Simulation summary

Calculations on Cd replacing Zn in cubic RbZnF3 (on 1 of 8 sublattice sites) with PET-OMat-S (machine-learned potential) yield a substitution energy of 0.49 eV. Calculations on Zn replacing Ni (site 3 of 3) in trigonal Ni5Te8 [No. 164] (on 1 of 10 sublattice sites) with PET-OMat-S (machine-learned potential) yield a substitution energy of 0.55 eV.